{"compound": "Si(100)-(2×1):F with one F per dimer atom", "system": "etch step (*Si)2(*SiF)SiF + Cl2(g) → (*Si)2SiClF + *SiClF (Cl2 breaking the Si-Si dimer bond), cell area 1.18 nm²", "method": "r2SCAN+rVV10", "remark": "this method missed its lab check on barriers; a lower path may exist; for an etchant aimed at that atom, though a free one may go elsewhere; the molecule's second half may instead land elsewhere or escape", "reverse barrier [eV]": 3.92}
{"compound": "SiH3N(CH3)2 on the Si-terminated CoSi2(111) surface bearing 3.4 acetylacetonate ligands per nm²", "system": "1.49 nm² cell, acac: acetylacetonate", "method": "r2SCAN+rVV10//rev-vdW-DF2", "remark": "the same calculation in rev-vdW-DF2 missed its lab check on clean surfaces; the surface itself rearranges; the layer rearranges into a lower form than its reference; an adsorbed state may be short-lived; it may split as it lands; the layer has a lower arrangement that the search missed", "adsorption energy (negative if bound) [eV]": -0.35}
{"compound": "C-type lanthanum(III) oxide", "system": "W on the La site (W(La)), 24d Wyckoff site with 6 oxygen neighbors, average site–O distance 2.45 Å", "method": "DD-RSH-CAM", "distance from the W atom to its nearest neighbour, O (charge 0) [Å]": 1.88, "displacement of the W atom from the lattice site (charge 0) [Å]": 0.84, "distance from the W atom to its nearest neighbour, O (charge -1) [Å]": 1.95, "displacement of the W atom from the lattice site (charge -1) [Å]": 0.92, "distance from the W atom to its nearest neighbour, O (charge -2) [Å]": 1.96, "displacement of the W atom from the lattice site (charge -2) [Å]": 0.93}
{"compound": "the aqueous cleavage of the Si-N bond of Si(NH2)2(OH)-NHSiH3 (a cluster model of silicon nitride) by HF2⁻", "system": "2 further explicit waters, etchant at 1 mol/L, associative path", "method": "r2SCAN-D4/SMD//B3LYP-D4", "remark": "this method missed its lab check; probably overstates the barrier, as another protonated group would leave first; ωB97M-V's Si-N barriers are far below those from measured etch rates", "Gibbs energy barrier at 25 °C (largest rise from the reactants or any minimum reached first) [kJ/mol]": 69.1, "log10 of the Eyring rate per bond in s⁻¹ (25 °C, 1 mol/L of etchant)": 0.7}
{"compound": "hydroxyl-covered monoclinic HfO2(-111) with OH densities of 2.3 nm⁻² (terminal) and 2.3 nm⁻² (bridging)", "system": "N atom (in C8H24N4Ta; bonded to 2 C and Ta, and to Hf of the surface) of the adsorbed product of the step O-H* + Ta(NMe2)5 → O-Ta(NMe2)4* + HNMe2, adsorbed at a surface density of 0.76 × 10¹⁴ per cm²", "method": "HSE06 ΔSCF on r2SCAN+rVV10 geometries", "remark": "its lab check passed, but had no case like this; the product may have lower forms", "core-level N 1s binding energy (from the vacuum level of the adsorbate-free surface, calibrated to one measured line) [eV]": 402.90}
{"compound": "amorphous SiO2 with 4.1 OH per nm²", "system": "reaction O-H* + O-SiF3* → (O)2SiF2* + HF (later ligand exchange; following O-H* + SiF4 → O-SiF3* + HF; the grafted Si is bonded to one O of the surface), 1.45 nm² cell", "method": "transition-state theory on HSE06-D3(BJ)//r2SCAN+rVV10", "remark": "r2SCAN+rVV10 missed its lab check on barriers; a higher saddle may lie on the way; one patch of a glass that a learned potential made", "log10 of the rate constant of crossing the barrier in s⁻¹ (100 °C)": -1.0, "log10 of the rate constant of crossing the barrier in s⁻¹ (200 °C)": 1.5, "log10 of the rate constant of crossing the barrier in s⁻¹ (300 °C)": 3.1, "log10 of the rate constant of crossing the barrier in s⁻¹ (400 °C)": 4.2}
{"compound": "shorted metal-ferroelectric-metal structure of Pca2_1 Hf0.5Zr0.5O2(001) with O-terminated IrO2(100) as top and bottom electrodes", "system": "8 cation planes thick, ordered alloy, rutile IrO2 strained to fit the film, abrupt single-domain model, polarization counted from cubic fluorite, with 1/2 O added and 1/2 H added for each outermost cation at its top interface, polarized toward the top interface", "method": "LDA on r2SCAN+rVV10 geometries", "remark": "not checked against measurements; sensitive to spin; the reference film became distorted at an interface", "shift of the top interface's electron barrier from the stoichiometric interface's [eV]": 1.80}
{"compound": "Si on Ga's site with added H near the interface of SiO2 on the polar faces of GaN", "system": "3.3 Å into the GaN from interface 1, the Ga face, (0001), of GaN against SiO2", "method": "HISS", "remark": "one site in one model; not checked against measurements", "passivation reaction energy (negative if exothermic) exchanging atoms with H2 molecules (Fermi level at mid-gap of GaN) [eV]": 0.64}
{"compound": "anatase titania", "space_group": "I41/amd", "system": "Mn on the Ti site (Mn(Ti)), charge +1, spin 2, about Cs symmetry, nucleus: Mn with 6 O at 1.84 to 1.94 Å, part of the defect and with the most spin", "method": "DD-PBE0 on HSE06 geometries", "remark": "not checked against measurements; a lower, rearranged state exists; a state with opposed spins is lower; the ground state is unsure", "quadrupole coupling eQVzz/h of ⁵⁵Mn [MHz]": 8.72}
{"compound": "α-aluminium oxide", "space_group": "R-3c", "system": "Os on the Al site (Os(Al)), charge 0, spin 1/2, about C3 symmetry, nucleus: Al with 6 O at 1.85 to 1.99 Å, 3.55 Å from the atom with the most spin, mean of 3 alike", "method": "HSE06", "quadrupole coupling eQVzz/h of ²⁷Al [MHz]": -3.61, "field-gradient asymmetry η": 0.63, "net spin on the atom (in its Voronoi cell) [electrons]": 0.001, "net p spin on the atom (in its PAW sphere) [electrons]": 0.001}
{"compound": "Ga at the As site near the cation-terminated In0.5Ga0.5As(001) interface with Al2O3 on top", "system": "site bound to 2 Ga and 2 In in In0.5Ga0.5As, 4.7 Å from interface 2, where its lower cation-terminated (001) face meets Al2O3", "method": "HSE06", "remark": "one site in one model; one charge is only metastable; not converged with the cell's size; this method missed its lab check", "transition level above valence band of amorphous Al2O3 (+1/0) [eV]": 1.88, "transition level below conduction band of amorphous Al2O3 (+1/0) [eV]": 3.55}
{"compound": "antipolar orthorhombic (Pbca) ZrO2 with Sc on 12.5% of the cation sites and Mo on 6.25% of the cation sites", "system": "stress-free, one quasi-random Zr26Sc4Mo2O64 cell", "method": "PBEsol", "remark": "not checked against measurements", "energy relative to the polar Pca21 phase [meV per formula unit]": -2.3}
{"compound": "*Ru(CH2CHCHCH2)(CO)3 → *Ru(CO)3 + *CH2CHCHCH2 on Ru(0001) (CH2CHCHCH2 precoverage 1.9 nm⁻²)", "system": "supercell area of 1.59 nm²", "method": "RPBE//rev-vdW-DF2", "energy of the transition state relative to the gas-phase reactant [eV]": -0.04, "energy of the transition state less that on the clean surface, both relative to the gas [eV]": 1.27}
{"compound": "(11-20) face of 4H-SiC, initially bare, after uptake of 29.8 O per square nanometre", "system": "reaction 1/2 O2(g) → O(surface), 1.07 nm² supercell", "method": "RPBE//r2SCAN+rVV10", "remark": "r2SCAN+rVV10 missed its lab check on metals; a rebuilt layer, which a real surface needn't reach", "mean reaction energy (from zero up to this coverage) [eV]": -3.05, "mean reaction energy (from 22.4 per nm² up to this coverage) [eV]": -3.03}
{"compound": "SiH2Cl2 adsorbed on GaAs(100)-(2×2), ending in As dimers with one H each", "system": "coverage 0.78 per nm², intact", "method": "r2SCAN+rVV10", "shortest nonbonded distance from adsorbate Si to surface As [Å]": 3.70, "largest change in Si-Cl bond length on adsorption [Å]": 0.009, "largest change in Si-H bond length on adsorption [Å]": -0.003}
{"compound": "reaction MoOF4(g) + 5/3 CH3CH(CH3)OH(g) → Mo(s) + 3/2 CH3C(CH3)O(g) + 1/2 CO2(g) + 1/6 H2O(g) + 4 HF(g)", "method": "r2SCAN+rVV10//rev-vdW-DF2", "remark": "this method missed its lab check, putting depositions too far uphill", "electronic reaction energy [eV]": 3.30, "reaction free energy with each gas at 1 bar (200 °C) [eV]": 0.67, "reaction free energy with each gas at 1 bar (300 °C) [eV]": 0.17, "reaction free energy with each gas at 1 bar (400 °C) [eV]": -0.33}
{"compound": "the reaction cyclo[C(CH3)(NCH3)N(CH3)SiH]* → cyclo[C(CH3)(NCH3)N(CH3)Si]* + H* on Co(0001)", "method": "optB88-vdW//rev-vdW-DF2", "remark": "not checked against measurements", "reaction energy (each species adsorbed separately) [eV]": -0.40}
{"compound": "β-Si3N4(0001) (NH2: 6.0 nm⁻², NH: 6.0 nm⁻²)", "system": "etch step (*N)2(*NH)SiCl + HF(g) + H2O(g) → (*N)2(*NH)SiF + HCl(g) + H2O(g) (HF replacing Cl, with H2O as the proton's relay), cell area 1.50 nm²", "method": "transition-state theory on HSE06-D3(BJ)//r2SCAN+rVV10 with a CCSD(T) cluster correction", "remark": "r2SCAN+rVV10 missed its lab check on barriers; a higher saddle may lie on the way", "log10 of the rate constant of crossing the barrier in s⁻¹ (from the adsorbed state, 25 °C)": -24.2, "log10 of the rate constant of crossing the barrier in s⁻¹ (from the adsorbed state, 250 °C)": -7.8, "log10 of the rate constant of crossing the barrier in s⁻¹ (from the adsorbed state, 600 °C)": 0.9}
{"compound": "monoclinic HfO2 of space group P21/c doped with La at a 6.25% cation-site fraction and H at a 3.12% anion-site fraction", "system": "no applied stress, one SQS realization with cell contents Hf30La2O62H2", "method": "HSE06", "remark": "not checked against measurements", "shortest edge of the pseudocubic cell [Å]": 5.158, "middle edge of the pseudocubic cell [Å]": 5.205, "longest edge of the pseudocubic cell [Å]": 5.321}
{"compound": "ZrSSe/ZrS2 heterobilayer (top/bottom) in AbC/AcB stacking, upper layer Se-Zr-S bottom to top", "system": "sites labeled bottom to top, uppercase for anions and lowercase for cations, strained to the same lattice parameter", "method": "LDA", "remark": "not checked against measurements", "valence band maximum relative to the vacuum above [eV]": -5.825, "conduction band minimum relative to the vacuum above [eV]": -5.435}
{"compound": "restructured bare (001) surface of monoclinic ZrO2 following exchange of 0.9 oxygen atoms per nm² for 2 Br apiece", "system": "reaction O(surface) + Br2(g) → 2 Br(surface) + 1/2 O2(g), 1.07 nm² supercell", "method": "r2SCAN+rVV10", "remark": "not checked against measurements", "mean reaction energy (from zero up to this coverage) [eV]": -1.69}
{"compound": "amorphous 2:1:3 indium-gallium-zinc oxide", "system": "In atom (bonded to 6 O; 3.17 Å from the defect) at interstitial H (charge +1; as a hydroxyl; nearest metals Ga at 2.4 Å, In at 2.5 Å, Zn at 2.6 Å, Zn at 2.7 Å and In at 3.2 Å)", "method": "LAK on r2SCAN geometries", "remark": "such values missed their lab check, which had only other elements; a learned potential made the glass; includes a lasting rearrangement of the glass", "quadrupole coupling C_Q of ¹¹⁵In [MHz]": -200}
{"compound": "the reaction C2H5* → CH3* + CH2* on Rh(100)", "method": "harmonic transition-state theory on RPBE//rev-vdW-DF2", "log10 of the forward rate constant in s⁻¹ (200 °C)": 2.1, "log10 of the forward rate constant in s⁻¹ (300 °C)": 4.0, "log10 of the forward rate constant in s⁻¹ (400 °C)": 5.4, "log10 of the backward rate constant in s⁻¹ (300 °C, per site at unit coverages)": 4.6}
{"compound": "amorphous 2:1:1 indium-gallium-zinc oxide", "system": "Ga atom (bonded to 4 O; 2.71 Å from the defect) at an O vacancy (charge +2; the missing O was bonded to 2 Ga and 1 Zn; nearest metals Ga at 1.8 Å, Zn at 1.9 Å, Ga at 2.7 Å, Ga at 2.7 Å and Ga at 3.4 Å)", "method": "r²SCAN", "remark": "such values missed their lab check; a learned potential made the glass", "quadrupole coupling C_Q of ⁷¹Ga [MHz]": 20.9, "field-gradient asymmetry η": 0.44}
{"compound": "ScF3(100) (6-fold coordinated site)", "system": "reaction Sc(HCOO)* + F* + HCOOH(g) → Sc(HCOO)2* + HF(g) at a top Sc atom (originally bonded to 6 F), 1.62 nm² supercell", "method": "rev-vdW-DF2//r2SCAN+rVV10", "remark": "not checked against measurements", "reaction energy of the ligand's uptake [eV]": 0.03}
{"compound": "β-Ga2O3", "space_group": "C2/m", "system": "Sn on Ga's site next to a vacancy of Ga, charge 0, spin 1, on the Ga site with 4 O at a mean 1.84 Å and the Ga site with 4 O at a mean 1.84 Å, about C2h symmetry", "method": "r2SCAN on HSE06 geometries", "net spin on all the Ga atoms [electrons]": -0.04, "net spin on all the O atoms [electrons]": 2.04, "net spin on all the Sn atoms [electrons]": 0.00}
{"compound": "zinc-blende Si0.5Ge0.5", "system": "P on the Si site next to P on the Ge site (P(Si)–P(Ge)), an ordered alloy, charge +1, spin 1/2, about C3v symmetry, nucleus: Ge with 1 P at 2.38 Å and 3 Si at 2.39 to 2.41 Å, 2.38 Å from the atom with the most spin, mean of 3 alike", "method": "HSE06", "net spin on the atom (in its Voronoi cell) [electrons]": 0.023, "net p spin on the atom (in its PAW sphere) [electrons]": 0.004, "net d spin on the atom (in its PAW sphere) [electrons]": 0.003}
{"compound": "Si(Hf) substitutional point defect at the 180° domain wall with (010) wall plane in FE orthorhombic Pca2_1 HfO2", "system": "tetragonal pattern not reversed, polar layers in register, biaxially strained -2% across the polar axis, charge 0, defect at (0, 0, 0) of the non-polar parent's unit cell, 52 Å² of wall per defect", "method": "r2SCAN on r2SCAN+rVV10 geometries", "remark": "not checked against measurements", "size of its energy difference between the two domains [eV]": 0.001}
{"compound": "Hf–O bond cleavage in Hf(OH)F2-OHf(OH)3 (a cluster model of HfO2) by HF in aqueous solution", "system": "3 additional explicit H₂O, etchant at 1 mol L⁻¹, path starting with binding of the new group at the metal center", "method": "ωB97M-V/SMD//B3LYP-D4", "remark": "this method missed its lab check; the metal has fewer neighbors than in many solids, so may react far more easily than its film; the metal may hold too few waters; ωB97M-V's barriers on metals are below measured ones; forms with a further bridge, which can be much lower, were left out", "gas-phase electronic part of the Gibbs energy barrier at 25 °C [kJ/mol]": 58.9, "continuum solvation part of the Gibbs energy barrier at 25 °C [kJ/mol]": 7.8, "zero-point part of the Gibbs energy barrier at 25 °C [kJ/mol]": -3.0, "thermal enthalpy part of the Gibbs energy barrier at 25 °C [kJ/mol]": 0.1, "entropic (-TΔS) part of the Gibbs energy barrier at 25 °C [kJ/mol]": -0.5}
{"compound": "reaction CO* → C* + O* on Al/Cu-terminated η2-CuAl(001) (axes b < c < a)", "method": "rev-vdW-DF2", "remark": "not checked against measurements", "reaction energy (each species adsorbed separately) [eV]": -0.87}
{"compound": "CuAl2 (copper dialuminide)", "space_group": "I4/mcm", "system": "Y diffusing by the vacancy mechanism, replacing aluminum, with an aluminum-site vacancy as its partner", "method": "PBEsol on r2SCAN geometries", "remark": "not checked against measurements", "solute-vacancy binding energy (positive if they attract) [eV]": 1.58}
{"compound": "reaction Ir(C2H4)2(Cp)* + O* → Ir(cyclo[CCHCHCHCH])(C2H4)2* + OH* on Ir(111) precovered with 5.0 O per nm²", "system": "supercell area of 1.61 nm²", "method": "harmonic transition-state theory on r2SCAN+rVV10//rev-vdW-DF2", "remark": "the same calculation in rev-vdW-DF2 missed its lab check on clean surfaces' barriers; a lower path, on which other bonds change too, may exist; may be too fast, as any rise to the separated fragments isn't counted", "log10 of the forward rate constant in s⁻¹ (200 °C, per site at unit coverages)": 7.3, "log10 of the forward rate constant in s⁻¹ (300 °C, per site at unit coverages)": 8.3, "log10 of the forward rate constant in s⁻¹ (400 °C, per site at unit coverages)": 9.0}